DFT results

When ordered Ga$_{0.75}$In$_{0.25}$P$_{0.75}$Sb$_{0.25}$ (Amm2) is calculated with PBEsol (remark: doubtful: the gap is so narrow that the bands may be inverted), the CBM effective mass is 0.06 m_e. When ordered ZrTa$_{0.5}$Nb$_{2.5}$S$_6$ (P1) is calculated with PBEsol (remark: doubtful: the gap is so narrow that the bands may be inverted), the CBM effective mass is 0.43 m_e. We ran HSE12 on ordered Sn$_{0.1}$Si$_{0.7}$Ge$_{0.2}$ (Cm) (remark: doubtful) and found that its CBM effective mass is 0.25 m_e. We ran r2SCAN on NaIrSSe (R3m) and found that its CBM effective mass is 0.29 m_e. When Sc2AlN3 (C2/m) is calculated with r2SCAN, the CBM effective mass is 0.34 m_e. When Be$_4$CdTe$_5$ (I$\bar{4}$m2) is calculated with r2SCAN, the CBM effective mass is 0.38 m_e. We ran HISS+SOC on Li$_2$LaBiTe$_4$ (P2/m) (remark: doubtful) and found that its CBM effective mass is 0.39 m_e. When CaBi$_2$HfO$_6$ (R3) is calculated with PBEsol, the CBM effective mass is 0.99 m_e.